{"compound": "MnGeO4", "space_group": "Cmmm", "method": "r²SCAN+U", "largest atomic magnetic moment [μ_B]": 2.57, "J_s [T]": 0.00, "energy by which FM order is favored over the best competing order [meV per magnetic atom]": -7}
{"compound": "Nb14Pd7Mo8Se8S32", "space_group": "R3m", "method": "r2SCAN", "remark": "the magnetic order is undecided", "largest atomic magnetic moment [μ_B]": 0.94, "J_s [T]": 0.02, "magnitude of the spin polarization at the Fermi level [%]": 40, "energy by which FM order is favored over the best competing order [meV per magnetic atom]": 1}
{"compound": "V2Fe2RuTe", "space_group": "I4/mmm", "method": "r²SCANh", "remark": "the magnetic order is undecided", "largest atomic magnetic moment [μ_B]": 2.88, "J_s [T]": 0.22}
{"compound": "NiPd2", "space_group": "P-3m1", "method": "r2SCAN", "largest atomic magnetic moment [μ_B]": 1.16, "J_s [T]": 0.00, "magnitude of the spin polarization at the Fermi level [%]": 0.00, "energy by which FM order is favored over the best competing order [meV per magnetic atom]": -19}